[PBE] InN4Sc2Y (space group Cmme, no. 67): mean electron mass = 0.27 electron masses
[r²SCAN] O2V(R), -0.8% (100) biaxial strain: net moment = 0.33 μB per atom